Simulation summary

Compound & Symmetry & System & Theory & Remark & Change in relaxed cleavage energy per lanthanum atom (energy of segregation from the crystal to the cleaved surface, negative means embrittlement) [eV] & Relative change in relaxed W_sep vs. the pure crystal [%] \\
\hline
molybdenum & Im-3m & cleavage fracture on a (100) plane decorated with La_Mo substitutional defects, 2.52 La atoms/nm² (1 per 4 primitive surface cells), charge-neutral supercell, cleaved between atomic layers 1.58 Å apart & r2SCAN+rVV10 on r2SCAN geometries & the same calculation in r2SCAN missed its lab check; r2SCAN probably overstates the clean faces' magnetism & -5.29 & -28.5 \\